DFT results

Task: estimate the r2SCAN+D3(BJ) result for a two-dimensional crystal of BiSbTe<sub>3</sub> (space group Pmn2<sub>1</sub>) (2 layers thick).
Answer: mean distance to the closest neighbouring atom 2.922 angstrom, vertical distance between the top and bottom atoms 13.10 angstrom and mean interlayer d-spacing 7.109 angstrom

Q: What does r²SCAN give for ZrCoBC (100) (space group P4/nmm) (10.1 Å thick)?
A: The mean distance to the closest neighbouring atom is 1.828 angstrom, the extent of the slab's atomic coordinates along the surface normal is 8.561 angstrom and the minimum nearest-neighbour distance is 1.494 angstrom.